{"compound": "rock-salt GaN", "method": "DFT-LDA", "energy difference ΔE with respect to the wurtzite phase [meV per atom]": 439.1}